First-principles data

atomic oxygen incorporated interstitially just below the (10-11)-oriented Ru surface (1.5 O atoms/nm², lowest-energy site within 2.15 Å below the surface) was studied in rev-vdW-DF2, where its lowest of the three vibrational frequencies of O (host atoms fixed) equals 453 cm^-1, its middle of the three vibrational frequencies of O (host atoms fixed) equals 534 cm^-1 and its ν_max(O) (highest of 3 modes, fixed host) equals 642 cm^-1. Within r²SCAN on r²SCAN+rVV10 geometries, a surface O atom (bonded to 3 Zr, and to Ti of the adsorbate; 0.7 Å below the adsorbate-free surface's top heavy atom) beside intact adsorbed TiCl4 on hydroxyl-covered monoclinic ZrO2(-111) with a bridging OH density of 4.5 × 10¹⁴ cm⁻² (coverage 0.75 × 10¹⁴ cm⁻²) (remark: a bond of the surface opens) is found to have a Bader effective charge of oxygen in the ground state of -1.30 e and a Bader charge of O with the core hole (hole charge included) of -0.83 e. Within RPBE//rev-vdW-DF2, the elementary step SiH3CH3* → CH3* + SiH3* on CoSi(100) (Co/Si termination) precovered with 1.3 N,N'-diisopropylacetamidinate per nm² (1.56 nm² cell, iPr-amd: N,N'-diisopropylacetamidinate) (remark: the barrier may be too high, as the path starts above the reactants' lowest state) is found to have a reverse Ea relative to isolated adsorbed products of 1.28 eV and a TS energy vs. gas-phase reactant of 1.19 eV. Within LC-ωPBE-D3(BJ)/SMD//B3LYP-D4, aqueous-phase Si–N bond breaking by HF in silicon nitride modeled by the Si(NHSiH3)(NH2)2-NH2 cluster (3 extra explicit H2O, [etchant] = 1 M, associative pathway) (remark: this method missed its lab check; the change with temperature is unreliable; ωB97M-V's Si-N barriers are far below those from measured etch rates) is found to have a log10 k (Eyring, per bond, k in s⁻¹, 80 °C, 1 M etchant) of 8.7. Within DFT (r2SCAN), an O atom (bonded to 2 In and 1 Zn; to 3 In and 1 Zn without the defect; 2.40 Å from the defect) at interstitial H (charge -1; as a hydroxyl; nearest metals In at 2.6 Å, In at 2.7 Å, In at 3.2 Å, In at 3.2 Å and In at 3.4 Å) in amorphous ternary oxide containing indium and zinc in a mole ratio of 1 to 1 (remark: such values missed their lab check; a learned potential made the glass; it may ionize in a larger cell; metals trap two of the electrons, and in HSE06 such forms are almost never as stable as charge +1) is found to have a ¹⁷O C_Q of 3.31 MHz and a quadrupolar asymmetry parameter ηQ of 0.66. Diffusion of interstitial P in Al3 Ni2 (P-3m1) (resting configuration: P substituting for Al, displaced Al atom pushed off its site, maximum-diffusivity direction within the (001) plane, P_P2 = 1 bar, dilute solution assumed, no compound formed) was studied in PBEsol + harmonic transition-state theory on rescaled r²SCAN geometries and vibrations (remark: not checked against measurements; one saddle of the network is mostly a move of host atoms, with an assumed prefactor), where its common logarithm of the permeability coefficient in atoms per metre per second at 800 °C equals 16.2. Si diffusion along the Σ5 (001) twist grain boundary in bcc W was studied in DFT-PBEsol (remark: the same calculation in r2SCAN missed its lab check), where its activation enthalpy of diffusion in the [310] direction, including any defect formation enthalpy equals 2.55 eV, its activation enthalpy of diffusion in the [-130] direction, including any defect formation enthalpy equals 2.55 eV, its activation energy difference relative to bulk diffusion, along the easiest direction equals -2.43 eV and its lowest grain-boundary diffusion activation energy relative to bulk, including the segregation energy equals -3.84 eV. An O atom (bonded to 1 In, 1 Ga and 2 Zn; 2.45 Å from the defect) at interstitial H (charge +1; as a hydroxyl; nearest metals In at 2.6 Å, In at 2.6 Å, In at 2.6 Å, Zn at 2.7 Å and Zn at 3.0 Å) in amorphous InGaZnO4 (cooled at 3 K/ps) was studied in DFT (r2SCAN) (remark: not checked against measurements; a learned potential made the glass; without the cell's charged background, about 0.2 eV higher per unit of positive charge; with the core hole its sign may differ), where its ΔEB(O 1s, initial state) with respect to the pristine-film O average equals -0.09 eV and its O 1s BE shift (initial state only, same atom, defective minus pristine) equals 0.02 eV.